When a (100)-oriented surface of orthorhombic PtSbSe (space group Pmn2_1) (slab thickness = 10.2 Å) is calculated with HSE, the calculated band gap is 0.00 eV.
When tetragonal Ca3Ag2Zn (space group P4/mmm) is calculated with HSE, the calculated band gap is 0.00 eV.
We ran HISS+SOC on tetragonal BaCdBiF (space group P4/nmm) and found that its calculated band gap is 0.33 eV.
When a (010)-oriented slab of ordered Mg0.2Cd0.8Se (thickness ≈ 9 Å, indexed as {110} in the underlying cubic cell, Te substituted for the outermost Se) is calculated with PBEsol+D3, the calculated band gap is 1.44 eV.
We ran optB88-vdW on a (10-10)-oriented surface of hexagonal CrRh5 (space group P-62m) (slab thickness = 12.0 Å) and found that its calculated band gap is 0.00 eV.
When a (100)-oriented surface of tetragonal Cs3H2F (space group I4/mmm) (slab thickness = 10.8 Å) is calculated with DFT-LDA, the calculated band gap is 1.71 eV.
We ran HSE on a (110)-oriented surface of tetragonal MgLaSi2 (space group I4_1/amd) (slab thickness = 6.0 Å) and found that its calculated band gap is 0.00 eV.
We ran r2SCAN+D3(BJ)-ATM on a (100)-oriented surface of orthorhombic BaSrGe3 (space group Cmcm) (slab thickness = 9.7 Å) and found that its calculated band gap is 0.00 eV.
When a (100)-oriented surface of tetragonal ordered PbSe0.4Te0.6 (space group I4/mmm) (slab thickness = 4.5 Å) is calculated with GGA-PBEsol, the calculated band gap is 1.20 eV.
When a (110)-oriented surface of Heusler MgNi2In (slab thickness = 8.6 Å) is calculated with r²SCAN, the calculated band gap is 0.00 eV.
We ran HSE12s on a (100)-oriented surface of monoclinic Hf2RuAu6 (space group C2/m) (slab thickness = 12.0 Å) and found that its calculated band gap is 0.00 eV.
We ran GGA-PBEsol on Ti5Tl3 (space group Cmmm) and found that its calculated band gap is 0.00 eV.
When the (001) surface of Ba5P4 (space group Cmce) (8.3 Å film) is calculated with HSE, the calculated band gap is 1.29 eV.
When trigonal ordered In0.5Al0.5Sb0.5As0.5 (space group P3m1) is calculated with GW (G0W0@r2SCAN), the calculated band gap is 0.72 eV.
When a (101)-oriented surface of tetragonal Ba4CaZn (space group P4/mmm) (slab thickness = 8.0 Å) is calculated with vdW-DF2, the calculated band gap is 0.00 eV.
We ran HSE on tetragonal SrAuAs (space group I4_1md) and found that its calculated band gap is 0.00 eV.
When orthorhombic Ag3GeTe4 (space group Pmn2_1) is calculated with HSE, the calculated band gap is 0.00 eV.
When a (100)-oriented surface of tetragonal NaAg2Cl3 (space group I4/mmm) (slab thickness = 7.8 Å) is calculated with HSE, the calculated band gap is 3.18 eV.
We ran HSE on a (10-10)-oriented surface of hexagonal ScAuSn (space group P6_3mc) (slab thickness = 11.8 Å) and found that its calculated band gap is 0.00 eV.
We ran MS-B86bl on a (110)-oriented surface of tetragonal Ta8Ru (space group I4/mmm) (slab thickness = 13.8 Å) and found that its calculated band gap is 0.00 eV.
When a sheet of PbGeI4 (space group C2/m) (3 layers) is calculated with r2SCAN+rVV10, the calculated band gap is 2.43 eV.
We ran r2SCAN+D3(BJ)-ATM on a (001)-oriented surface of orthorhombic LaRhGe2 (space group Cmcm) (slab thickness = 6.5 Å) and found that its calculated band gap is 0.00 eV.
When Mg4NbPd5 (space group P4/mmm) is calculated with HSE, the calculated band gap is 0.00 eV.
When a (10-10)-oriented surface of trigonal Rb2NaIrBr6 (space group P-3m1) (slab thickness = 12.7 Å) is calculated with HSE, the calculated band gap is 3.33 eV.